Calculated properties

crystal; space group; method; computed band gap [eV]
triclinic Cu4SiAs2P6; P-1, No. 2; HSE; 1.7
RbInO2; I-42d; HSE; 3.2